DFT results

| crystal | symmetry | method | result |
|---|---|---|---|
| SrYGaS4 | P21/m | r²SCAN with spin–orbit coupling | spin splitting of the valence band 0.00 meV; valence-band spin-splitting coefficient α 0.00 eV Å; SOC-induced conduction-band spin splitting 0.00 meV; spin-splitting coefficient α_CB 0.00 eV Å |
| Au(NO2)(NO3)4 | P21/c | r²SCAN with spin–orbit coupling | spin splitting of the valence band 0.00 meV; valence-band spin-splitting coefficient α 0.00 eV Å; SOC-induced conduction-band spin splitting 0.00 meV; spin-splitting coefficient α_CB 0.00 eV Å |
| C14H14Br2N6O | P-1 | r²SCAN with spin–orbit coupling | spin splitting of the valence band 0.00 meV; valence-band spin-splitting coefficient α 0.00 eV Å; SOC-induced conduction-band spin splitting 0.00 meV; spin-splitting coefficient α_CB 0.00 eV Å |
| Ba2BiSbO6 | C2/m | r²SCAN with spin–orbit coupling | spin splitting of the valence band 0.00 meV; valence-band spin-splitting coefficient α 0.00 eV Å; SOC-induced conduction-band spin splitting 0.00 meV; spin-splitting coefficient α_CB 0.00 eV Å |
| LaMgPH2 | P4mm | r²SCAN with spin–orbit coupling | spin splitting of the valence band 0.00 meV; valence-band spin-splitting coefficient α 0.05 eV Å; SOC-induced conduction-band spin splitting 34 meV |
| NaCuThTe3 | Cmcm | r²SCAN with spin–orbit coupling | spin splitting of the valence band 0.00 meV; valence-band spin-splitting coefficient α 0.00 eV Å; SOC-induced conduction-band spin splitting 0.00 meV; spin-splitting coefficient α_CB 0.00 eV Å |
| C2H5ClN4 | P21/c | r²SCAN with spin–orbit coupling | spin splitting of the valence band 0.00 meV; valence-band spin-splitting coefficient α 0.00 eV Å; SOC-induced conduction-band spin splitting 0.00 meV; spin-splitting coefficient α_CB 0.00 eV Å |
| CsYBe2Cl8 | R-3 | r²SCAN with spin–orbit coupling | spin splitting of the valence band 0.00 meV; valence-band spin-splitting coefficient α 0.00 eV Å; SOC-induced conduction-band spin splitting 0.00 meV; spin-splitting coefficient α_CB 0.00 eV Å |